When an O atom (bonded to 3 Hf at 2.03 to 2.24 Å; 2.1 Å from the defect's centre; 1.3 Å into the amorphous HfO2 from the interface) at an O vacancy (charge 0; 1.5 Å into the amorphous HfO2 from the interface) in a stack of amorphous HfO2 on monolayer WSe2 is calculated with PBEsol ΔSCF on HSE06+D3(BJ) geometries (remark: atoms' shifts narrowly missed their lab check; one small model of the interface), the O 1s core-electron binding energy shift (ΔCEBE), zeroed at the interior average of the amorphous HfO2 film without the defect is -0.60 eV, the initial-state part of ΔEB(O 1s) w.r.t. the mean EB of interior sites in amorphous HfO2 with the defect absent is -0.22 eV and the total minus initial-state O 1s BE shift, both measured from the mean line inside the amorphous HfO2 with the defect absent is -0.38 eV.
We ran HSE06 ΔSCF on r2SCAN geometries on a Mo(In)-O(i) pair in bixbyite In2O3 (space group Ia-3) (charge +3, on the In site with 6 O at 2.13 to 2.23 Å, atom: O with 1 O at 1.46 Å, 1 Mo at 2.01 Å and 1 In at 2.23 Å, part of the defect) (remark: such values missed their lab check) and found that its O 1s BE shift vs. pristine crystal is 4.07 eV.
When an O atom (neighbours Ga at 1.82 Å (which has 4 O), Ga at 1.94 Å (5 O), Ga at 1.98 Å (6 O); 2.28 Å from the defect) at an O vacancy (charge +2; the missing O was bonded to 3 Ga; nearest metals Ga at 2.1 Å, Ga at 2.1 Å, Ga at 2.2 Å, Ga at 3.1 Å and Ga at 3.1 Å) in amorphous Ga2O3 is calculated with HSE06 ΔSCF on r2SCAN geometries (remark: not checked against measurements; a learned potential made the glass; without the cell's charged background, about 0.2 eV higher per unit of positive charge), the core-electron binding energy shift ΔCEBE of O 1s from the O mean in the defect-free film is 0.78 eV.
We ran HSE06 ΔSCF on r2SCAN geometries on an O atom (neighbours In at 2.10 Å (which has 4 O), In at 2.17 Å (4 O), In at 2.18 Å (6 O), In at 2.25 Å (7 O); 2.7 Å from the defect) at an O vacancy (charge 0; the missing O was bonded to 4 In; nearest metals In at 1.7 Å, In at 2.2 Å, In at 2.4 Å, In at 2.8 Å and In at 3.3 Å) in amorphous In-Ga-O with In:Ga = 3:1 (remark: not checked against measurements; a learned potential made the glass; it may ionize in a larger cell) and found that its core-electron binding energy shift ΔCEBE of O 1s from the O mean in the defect-free film is 0.16 eV.
When an O atom (in O2; bonded to O, and to N of the surface) of reacted O2 (split into O (on N) and O (on Si)) on amorphous Si3N4 with surface densities of 4.3 F per nm² and 4.3 NH per nm² (θ = 0.86 nm⁻²) is calculated with r2SCAN ΔSCF on r2SCAN+rVV10 geometries (remark: not checked against measurements; one small patch, and a learned potential made the glass; the surface is metastable, as it has a lower form; other products may be lower; less sure, as electrons probably drifted into a level that the hole pulls down), the O 1s core-level shift with respect to O bound to 2 H atoms in gaseous H2O is -1.21 eV and the final-state relaxation contribution to the O 1s chemical shift from oxygen bonded to 2 hydrogen atoms in the free H2O molecule is -3.93 eV.
When an O atom (neighbours Ga at 1.82 Å (which has 4 O), Ga at 1.83 Å (4 O), Zn at 1.96 Å (4 O)) in amorphous Ga-Zn-O with Ga:Zn = 1:1 (defect-free, melt-quenched sample 3) is calculated with r2SCAN ΔSCF (remark: not checked against measurements; a learned potential made the glass), the core-electron binding energy shift ΔCEBE of O 1s from the O mean in the defect-free film is 0.07 eV.
We ran RPBE ΔSCF on r2SCAN+rVV10 geometries on an O atom (in C3NiO3; bonded to C; O-C 1.16 Å; one of 2 alike) of the adsorbed product of the step Ni(CO)4 → Ni(CO)3* + CO* on bare (111)-oriented iridium surface (θ = 0.98 nm⁻²) (remark: not checked against measurements; the product may have lower forms) and found that its BE(O 1s) + Φ(adsorbate-free surface) − BE(O 1s, O bonded to C in Ni(CO)4 gas) is -3.44 eV.
When an O atom (neighbours Ga at 1.90 Å (which has 4 O), Zn at 1.96 Å (4 O), Zn at 1.98 Å (4 O), Zn at 2.36 Å (5 O)) in amorphous Ga-Zn oxide (Ga:Zn = 1:5) (defect-free, quenched sample 4) is calculated with LAK ΔSCF on r2SCAN geometries (remark: not checked against measurements; a learned potential made the glass), the core-electron binding energy shift ΔCEBE of O 1s from the O mean in the defect-free film is 0.38 eV.
When a Va(Hf)-Li(i) pair in monoclinic HfO2 (space group P2_1/c) (charge -1, atom: O with 1 O at 1.49 Å, 1 Li at 2.09 Å and 1 Hf at 2.15 Å, 2.1 Å from the defect) is calculated with r2SCAN ΔSCF (remark: such values missed their lab check), the ΔEB(O 1s) relative to the same site in the perfect lattice is 1.60 eV, the O 1s core-level shift with respect to the site-averaged pristine bulk value is 1.36 eV, the initial-state component of the oxygen 1s XPS chemical shift, referenced to the same crystallographic site in the defect-free host is 1.49 eV and the final-state term of the O 1s CLS (referenced to the equivalent site in the defect-free bulk) is 0.11 eV.
We ran r2SCAN ΔSCF on HSE06 geometries on an O atom (bonded to 2 Si at 1.61 to 1.68 Å with an angle of 135°; 1.6 Å from the defect's centre; 0.1 Å into the Si from the interface) at a Si dangling bond (backed by two Si and one O) (charge +1; 1.0 Å into the Si from the interface) in a stack of HfSiO4/Si(001) stack (remark: atoms' shifts narrowly missed their lab check; one small model of the interface) and found that its O 1s chemical shift relative to the same atom in the absence of the defect is 0.60 eV.
When an O atom (in C12H10Co2O6; bonded to C, and to Al of the surface; O-C 1.28 Å, O-surface Al 1.88 Å; one of 3 alike) of reacted dicobalt hexacarbonyl tert-butylacetylene (rearranged) on bare AlN(10-10) (coverage 0.59 per nm²) is calculated with r2SCAN ΔSCF on r2SCAN+rVV10 geometries (remark: not checked against measurements; other products may be lower), the core-level O 1s binding-energy shift (relative to O bonded to C in gaseous CCTBA) is -2.53 eV, the initial-state part of the O 1s shift (relative to O bonded to C in gaseous CCTBA) is -1.39 eV and the final-state (screening) part of the O 1s shift (relative to O bonded to C in gaseous CCTBA) is -1.14 eV.
We ran HSE06 ΔSCF on an O atom (bonded to 1 In at 2.14 Å and 3 Hf at 2.21 to 2.40 Å; 1.5 Å into the amorphous HfO2 from the interface) in a stack of amorphous HfO2 on amorphous InGaZnO4 (remark: atoms' shifts narrowly missed their lab check; one small model of the interface) and found that its ΔEB(O 1s) referenced to the average line position inside the a-HfO2 layer is 0.71 eV.
We ran LAK ΔSCF on r2SCAN geometries on an O atom (neighbours Ga at 1.78 Å (which has 4 O), Zn at 1.91 Å (4 O), Zn at 1.94 Å (5 O); 3.29 Å from the defect) at an O vacancy holding one H (charge -1; as H on metal; the missing O was bonded to 2 Ga and 1 Zn; nearest metals Zn at 1.8 Å, Ga at 1.9 Å, Ga at 2.1 Å, Zn at 2.7 Å and Ga at 3.4 Å) in amorphous Ga-Zn-O with Ga:Zn = 1:2 (remark: not checked against measurements; a learned potential made the glass; metals trap two of the electrons, and in HSE06 such forms are almost never as stable as charge +1; without the cell's charged background, about 0.2 eV higher per unit of positive charge) and found that its core-electron binding energy shift ΔCEBE of O 1s from the O mean in the defect-free film is -0.45 eV.
We ran LAK ΔSCF on r2SCAN geometries on an O atom (neighbours Zn at 2.02 Å (which has 4 O), In at 2.14 Å (6 O), In at 2.18 Å (6 O)) in amorphous In-Zn-O with In:Zn = 1:2 (defect-free, melt-quenched sample 5) (remark: not checked against measurements; a learned potential made the glass) and found that its core-electron binding energy shift ΔCEBE of O 1s from the O mean in the defect-free film is 0.01 eV.
When the point defect Au(Zr) in monoclinic O2Zr (charge -3, atom: O with 3 Zr at 2.05 to 2.16 Å, 2.4 Å from the defect) is calculated with PBEsol ΔSCF on r2SCAN geometries (remark: such values missed their lab check), the ΔEB(O 1s) relative to the same site in the perfect lattice is -1.17 eV and the O 1s core-level shift with respect to the site-averaged pristine bulk value is -0.95 eV.
We ran PBEsol ΔSCF on HSE06 geometries on an O atom (bonded to 1 Si at 1.67 Å and 2 Al at 1.76 to 1.79 Å; 3.1 Å from the defect's centre; 2.3 Å into the amorphous Al2SiO5 from the interface at the Ga face (0001) of GaN) at a Ga dangling bond (backed by three N) with added Cl (charge 0; 0.1 Å into the GaN from the interface at the Ga face (0001) of GaN) in a stack of Al2SiO5/GaN(0001) (remark: atoms' shifts narrowly missed their lab check; one small model of the interface; includes a wider rearrangement of the stack) and found that its O 1s core-electron binding energy shift (ΔCEBE), zeroed at the interior average of the amorphous Al2SiO5 film without the defect is 0.53 eV, its initial-state part of ΔEB(O 1s) w.r.t. the mean EB of interior sites in amorphous Al2SiO5 with the defect absent is 0.46 eV and its total minus initial-state O 1s BE shift, both measured from the mean line inside the amorphous Al2SiO5 with the defect absent is 0.07 eV.
When a Si(La)-H(i) pair in hexagonal La2O3 (space group P-3m1) (charge +2, atom: O with 5 La at 2.40 to 2.79 Å, 3.7 Å from the defect) is calculated with HSE06 ΔSCF on r2SCAN geometries (remark: such values missed their lab check), the ΔEB(O 1s) relative to the same site in the perfect lattice is -0.10 eV and the O 1s core-level shift with respect to the site-averaged pristine bulk value is -0.36 eV.
We ran HSE06 ΔSCF on r2SCAN geometries on an O atom (neighbours Ga at 1.83 Å (which has 4 O), Zn at 1.89 Å (5 O), In at 2.16 Å (5 O); 2.97 Å from the defect) at an O vacancy (charge 0; the missing O was bonded to 2 In and 1 Ga; nearest metals Ga at 1.5 Å, In at 2.4 Å, In at 2.5 Å, Zn at 2.9 Å and Ga at 2.9 Å) in amorphous In-Ga-Zn-O (In:Ga:Zn = 2:3:1) (remark: not checked against measurements; a learned potential made the glass) and found that its core-electron binding energy shift ΔCEBE of O 1s from the O mean in the defect-free film is -0.78 eV.
When an O atom (bonded to 2 Al at 1.77 to 1.88 Å and 1 Ga at 1.85 Å; 4.7 Å from the defect's centre; 0.5 Å into the amorphous Al2O3 from the interface) at an O vacancy (charge 0; 1.4 Å into the amorphous InGaZn4O7 from the interface) in a stack of non-crystalline Al2O3 layer over a non-crystalline InGaZn4O7 underlayer is calculated with r2SCAN ΔSCF on HSE06 geometries (remark: atoms' shifts narrowly missed their lab check; one small model of the interface), the O 1s chemical shift relative to the same atom in the absence of the defect is -0.01 eV.
When an O atom (neighbours Ga at 1.81 Å (which has 4 O), Zn at 1.86 Å (4 O), Zn at 1.93 Å (4 O)) in amorphous In-Ga-Zn-O (In:Ga:Zn = 1:1:4) (defect-free, melt-quenched sample 6) is calculated with r2SCAN ΔSCF (remark: not checked against measurements; a learned potential made the glass), the core-electron binding energy shift ΔCEBE of O 1s from the O mean in the defect-free film is 0.13 eV.
We ran HSE06 ΔSCF on r2SCAN+rVV10 geometries on an O atom (bonded to C and Hf, and to Si of the surface) of intact adsorbed Hf(MeCp)2Me(OMe) on a-SiO2 (4.1 F/nm²) (θ = 0.69 nm⁻²) (remark: not checked against measurements; one small patch, and a learned potential made the glass; the surface is metastable, as it has a lower form; partly dissociated, with a bond stretched by over 18%) and found that its core-level O 1s binding-energy shift (relative to O bonded to C and Hf in gaseous Hf(MeCp)2Me(OMe)) is 2.26 eV.
We ran HSE06 ΔSCF on r2SCAN geometries on an O atom (neighbours Zn at 2.08 Å (which has 4 O), In at 2.11 Å (4 O), In at 2.11 Å (5 O), In at 2.35 Å (6 O); 1.98 Å from the defect) at an O vacancy (charge +2; the missing O was bonded to 2 In and 2 Zn; nearest metals Zn at 2.1 Å, In at 2.3 Å, In at 2.3 Å, Zn at 2.4 Å and Zn at 3.5 Å) in amorphous In-Ga-Zn-O (In:Ga:Zn = 2:1:3) (remark: not checked against measurements; a learned potential made the glass; without the cell's charged background, about 0.2 eV higher per unit of positive charge) and found that its core-electron binding energy shift ΔCEBE of O 1s from the O mean in the defect-free film is -0.03 eV.
When an O atom (bonded to 1 Al at 1.74 Å and 1 Zr at 1.89 Å with an angle of 126°; bonded to the added Al; 0.5 Å into the orthorhombic Hf0.5Zr0.5O2 from the interface) at an O vacancy with 2 Al in place of Hf and Zr beside it (charge -2; 1.0 Å into the orthorhombic Hf0.5Zr0.5O2 from the interface) in a stack of orthorhombic Hf0.5Zr0.5O2(100) on amorphous SiO2 is calculated with HSE06 ΔSCF (remark: atoms' shifts narrowly missed their lab check; one small model of the interface; the alloy is an ordered stand-in), the O 1s chemical shift relative to the same atom in the absence of the defect is -0.64 eV.
We ran HSE06 ΔSCF on r2SCAN geometries on a F(O)-La(Zr) pair in zircon (O4SiZr) (charge 0, atom: O with 1 Si at 1.60 Å, 1 Zr at 2.17 Å and 1 La at 2.31 Å, 2.3 Å from the defect) (remark: such values missed their lab check) and found that its O 1s BE shift vs. pristine crystal is -0.39 eV.